Computed values

Crystal	Case	Functional	Remark	Binding energy Eb of the carbon 1s level with respect to the vacuum level of the surface without adsorbates (calibrated to one measured line) [eV]
clean m-HfO2(-111)	C atom (in C2H6N; bonded to 3 H and N; one of 4 alike) of the adsorbed product of the step Hf(NMe2)3* → Hf(NMe2)2* + NMe2* (earlier: Hf(NMe2)4 dissociates at its bond to NMe2), coverage = 0.76/nm2	r²SCAN ΔSCF on r²SCAN+rVV10 geometries	its lab check passed, but had no case like this; the product may have lower forms	290.17